Computed values

According to RPBE at r²SCAN's lattice, C on P's site next to S on P's site in zinc-blende InP [F-43m] (charge 0, Cs symmetry) has a mean distance from C to 4 In neighbours (for the defect's C, 64-site cell, one k-point) of 2.229 Å.